First-principles data

At the DFT (r2SCAN) level, Re on Mo's site next to Se on S's site in 2H-MoS2 in P63/mmc (2H polytype, at the measured lattice, charge +1) shows a Bader atomic charge at a single S site (distance to defect centre: 4.1 Å) of -0.62 e.
At the r2SCAN on r2SCAN+rVV10 geometries level, an S atom (bonded to O and 2 Cl) of intact adsorbed SOCl2 on amorphous HfO₂ surface with OH at an areal density of 6.7 nm⁻² (surface coverage 0.84 nm⁻²) (remark: one small patch, and a learned potential made the glass; at best metastable, as a reacted form is lower) shows a ground-state q_Bader(S) of 1.74 e.
According to r2SCAN on r2SCAN+rVV10 geometries, an S atom (bonded to H and C, and to Ti of the surface; donating an H bond to O) of intact adsorbed BuSH on bare anatase TiO2(101) (coverage 0.86 per nm²) has a ground-state q_Bader(S) of -0.04 e, a net Bader charge of the core-ionized sulfur atom, core-hole charge included of -0.08 e and a Bader electron gain ΔN of the adsorbate in response to core ionization (overestimates the transferred charge) of 0.18.
According to DFT (r2SCAN), S bound to the Si vacancy in Mo₃Si in Pm-3n, No. 223 (sulfur with 12 Mo in its first coordination shell) has a S Bader charge of -1.14 e and a sulfur atomic volume V from Bader partitioning of 15.8 Å^3.